* C₁₆H₁₃ClO₃S (P1̄): r²SCAN+rVV10 mean net atomic charge of C from Bader analysis 0.04 e, mean net atomic charge of H from Bader analysis 0.07 e, mean net atomic charge of O from Bader analysis -1.30 e, mean net atomic charge of S from Bader analysis 2.70 e, mean net atomic charge of Cl from Bader analysis -0.25 e
* Cs₂PdPt₂S₄ (Fmmm): r²SCAN+rVV10 mean net atomic charge of Cs from Bader analysis 0.81 e, mean net atomic charge of Pd from Bader analysis 0.29 e, mean net atomic charge of Pt from Bader analysis 0.15 e, mean net atomic charge of S from Bader analysis -0.55 e